{"compound": "Cu3AsSe4", "space_group": "P-43m", "system": "Br_{Se} center, 1/16 substitution", "method": "LDA", "D(E) averaged from about 0.4 eV below to about 0.4 eV above EF [states/eV per atom]": 0.477}
{"compound": "Y3CuGa2Al3", "space_group": "P31m", "system": "v_{Al}^{0} center, periodic cell with 27 atoms", "method": "HSE06", "D(E) averaged from about 0.4 eV below to about 0.4 eV above EF [states/eV per atom]": 0.301}